DFT results

1. Mn2ZnTe3 (#164): MACE-MPA-0 (machine-learned potential) (remark: without LO-TO splitting) ω_max(Γ) 159 cm^-1
2. Zn5S4Se (#160): DFT-PBE mean atomic volume 21 Å^3/atom